DFT results

AlS [R3m] was studied in hybrid DFT (HSE06), where its calculated energy gap equals 2.6 eV.

Within hybrid DFT (HSE06), Dy2TeSe2 [Immm] (remark: 4f levels left out) is found to have a calculated energy gap of 2.1 eV.

HgGa4Sb4Te [R3m] was studied in r2SCAN+rVV10, where its elastic shear modulus equals 29 GPa and its Young's modulus E equals 74 GPa.

Within BSE on r2SCAN, Rb2Ba(CO3)2 [R-3m] is found to have an O K-edge linear dichroism of 5.74 Mb and a Bethe-Salpeter exciton binding energy E$_b$ of the first O 1s absorption peak of 2.7 eV.

a (1 1 4)-oriented Al$_4$ZnNi surface [I4/mcm] (NM calculation) was studied in DFT (r2SCAN), where its surface formation energy equals 1.3 J m-2.

Nb$_2$Zr$_2$C$_3$ [C2/m] was studied in DFT (r2SCAN), where its cell volume per atom equals 14 Å3/atom.

Y$_{13}$Gd$_3$O$_{24}$ [P1] was studied in DFT (r2SCAN), where its elastic shear modulus equals 65 GPa and its Young's modulus E equals 169 GPa.

Within DFT (r2SCAN), a (3 0 1)-oriented Ga$_2$SrTe$_4$ surface [I-4] (remark: perhaps lowered by a distortion) is found to have a surface formation energy of 0.4 J m-2.

Cr2Ru [I4/mmm] (gap: HSE06) was studied in Meep, on PBEsol, where its best focus (BF) difference between two pitches on the photomask equals 14.8 nm and its dense-line contrast of the mask equals 91.2 %.

In$_5$GeSb$_3$Te [P1] was studied in r2SCAN+rVV10, where its cell volume per atom equals 34 Å3/atom.

Pt$_3$Ce$_3$Sb$_4$ [I-43d] was studied in r2SCAN+rVV10, where its crystallographic density D$_x$ equals 10.58 g/cm3, its signed distance to the hull of all other phases (positive above) equals -25 meV atom⁻¹ and its cohesion energy equals 5.42 eV atom⁻¹.

BiAg$_2$Y$_5$ [I4/mcm] was studied in DFT (r2SCAN), where its elastic shear modulus equals 22 GPa and its Young's modulus E equals 59 GPa.

zirconium molybdate [C2/m] was studied in hybrid DFT (HSE06), where its calculated energy gap equals 4.3 eV.

Within r2SCAN+rVV10, ZnCu$_2$SiTe$_2$S$_2$ [C2] is found to have a largest principal value of the r2SCAN BTE lattice thermal conductivity tensor at 300 K of 6.37 W/(m K).

Ge$_2$Te$_3$ [C2/m] (temperature: 300) was studied in HSE06+D3, where its κ$_{ph}$ at 300 K along the most thermally conductive direction, from the BTE at the HSE06 level equals 0.92 W/(m K), its orientation-averaged phonon thermal conductivity at 300 K excluding phonon-isotope scattering (BTE with the HSE06 hybrid functional) equals 0.72 W/(m K), its relative weight of the four-phonon channel in the scattering of phonons that carry heat, from HSE06-based Boltzmann transport at 300 K equals 15.1 %, its Λ$_{50}$ at 300 K (phonon BTE, HSE06) equals 6.0 nm, its lattice contribution to the a-axis thermal conductivity at 300 K (HSE06 + BTE) equals 0.63 W/(m K) and its bb component of the lattice thermal conductivity tensor at 300 K (BTE with HSE06 force constants) equals 0.92 W/(m K).

The (10-1) surface of PtTh3Te2 [C2/m] was studied in r2SCAN+rVV10, where its work function φ equals 3.2 eV.

Within hybrid DFT (HSE06), SnMn$_2$MgO$_6$ [R3] is found to have a calculated E$_g$ (direct) of 1.37 eV and a calculated band gap with SOC of 1.24 eV.

zirconium silicon sulfide [P4/nmm] was studied in DFT (r2SCAN), where its hyperbolic window width ΔE equals 0.34 eV, its chroma equals 3, its L* equals 72.6, its CIELAB a* equals -1, its b* (yellowness/blueness) equals 2 and its smallest principal plasma frequency ħω_p equals 1.07 eV.

Within harmonic phonons in HSE06 (as a correction to r2SCAN's), orthorhombic lanthanum indate is found to have a HSE06 rms displacement of O along one axis at 298 K of 0.09 Å and an average O phonon frequency (HSE06) of 373 1/cm.

ZnLiCsS$_2$ [I-4m2] was studied in r2SCAN+rVV10, where its cell volume per atom equals 23 Å3/atom.

Within DFT (r2SCAN), a (3 1 2)-oriented Hf$_2$Ge surface [I4/mcm] is found to have a work function φ of 3.9 eV.

Ca7Sb3N2 [I4/mmm] was studied in DFT (PBEsol), where its net spin moment equals 0.0 μ_B/atom.

Within PBEsol, Reuss's bound at 300 K, CoMoSi [Pnma] is found to have a PBEsol-calculated K$_{Reuss}$ at 300 K of 253.9 GPa.

GdCa$_3$Te$_4$ [R-3m] (temperature: 300) was studied in DFT (r2SCAN) (remark: without scattering by electrons or spins; metallic, and in good metals electrons carry most of the heat; the lattice part leaves out scattering by electrons, so may be too high), where its largest principal value of the r2SCAN BTE lattice thermal conductivity tensor at 300 K equals 4.66 W/(m K), its mean κ$_{lat}$ at 300 K with no phonon–isotope scattering (r2SCAN phonon BTE) equals 4.50 W/(m K), its a-axis lattice thermal conductivity at 300 K (r2SCAN, phonon BTE) equals 4.66 W/(m K), its component of the lattice thermal conductivity tensor along b at 300 K (DFT-r2SCAN, BTE) equals 4.66 W/(m K) and its lattice thermal conductivity along [001] at 300 K obtained by solving the BTE with r2SCAN force constants equals 3.88 W/(m K).

Within DFT (r2SCAN), a (01-15)-oriented alpha-gallium oxide surface [R-3c] is found to have a surface formation energy of 1.6 J m-2.

Within DFT (r2SCAN), a (0 0 1)-oriented PtRb$_3$O$_4$ surface [I4/mmm] (remark: may be polar) is found to have a surface formation energy of 0.5 J m-2.

GaSrGe [P6$_3$/mmc] was studied in isotropic Eliashberg theory in r2SCAN, where its superconducting transition temperature from isotropic Eliashberg theory equals 3.5 K.

Within r2SCAN+U, Zr$_2$CrO$_6$ [P-1] is found to have a net spin moment of 0.2 μ_B/atom.

MnNi$_2$Te$_3$ [P2$_1$/m] was studied in r2SCAN+rVV10, where its elastic shear modulus equals 17 GPa and its Young's modulus E equals 43 GPa.

a (1 0 0)-oriented Bi$_2$Cs$_2$O$_5$ surface [Imma] was studied in DFT (r2SCAN), where its surface formation energy equals 0.2 J m-2.

In$_2$Cu$_2$Te$_3$S [C2] was studied in hybrid DFT (HSE06), where its cell volume per atom equals 28 Å3/atom.

Within DFT (r2SCAN), WGd$_6$O$_{12}$ [R-3] is found to have a calculated Kane energy E$_P$ of the lowest direct interband transition of 0.02 eV.